Q: What does r²SCAN give for tetragonal CaZr4Zn5 (P4/mmm)?
A: The modulus of rigidity is 46.1 GPa, the elastic modulus is 118 GPa, the Poisson's ratio is 0.28, the volumetric mass density is 6.30 g/cc, the bulk modulus is 90.7 GPa and the universal anisotropy index (5G_V/GR + KV/KR − 6) is 0.89.

Task: estimate the r²SCAN result for tetragonal CaNi9Si2 (I4_1/amd).
Answer: resistivity–mean free path product along the worst axis 14.1 ×10⁻¹⁶ Ω m²

Task: estimate the r²SCAN result for cubic trisodium oxybromide (Pm-3m).
Answer: stiffness matrix element C11 74.7 GPa, stiffness matrix element C12 16.8 GPa and stiffness matrix element C44 23.4 GPa

Task: estimate the r²SCAN result for tetragonal LaRh4Ge6 (I-42m).
Answer: density of states at the Fermi energy 0.31 per eV per atom